| Compound | Symmetry | System | Functional | Result |
|---|---|---|---|---|
| Co5V4Sb5 | No. 82 | Mo atom occupying a vanadium lattice site, 1 in 8 | HSE06 | theoretical largest Eg near the Fermi energy 1.212 eV; theoretical highest occupied to lowest unoccupied eigenvalue gap 0.000 eV |
| Cu2Ru3TaTi4 | No. 8 | neutral Ta-on-Ti antisite defect (site 4 of 4), 30-atom cell | HSE06 | density of electronic states g(E) within roughly 0.4 eV on either side of the Fermi level 0.378 states/eV per atom |
| CdZnGe2As4 | I-4 | - | HSE06 | theoretical bandgap 0.72 eV |
| hexagonal Pd2Ge | - | Ag atom occupying a Pd lattice site (11-fold site), 16.7% Ag | optB88-vdW | density of electronic states g(E) within roughly 0.4 eV on either side of the Fermi level 0.209 states/eV per atom |
| Al2InAs2Sb | No. 6 | Ga atom occupying an In lattice site (next to 3 As and 1 Sb), 1 in 4 | PBEsol | energy of substitution -0.23 eV |
| chalcopyrite-type zinc tin phosphide | - | Lu atom occupying a Sn lattice site, 1 in 10 | PET-OMat-S+D3(BJ) (machine-learned potential) | energy of substitution -0.97 eV |
| CuNiSb2 | No. 164 | (10-10) face, 14.0 Å film | LDA | E_vac − EF 4.66 eV |
| Sn2SrO3 | No. 63 | - | PBEsol | formation enthalpy -1.90 eV atom⁻¹ |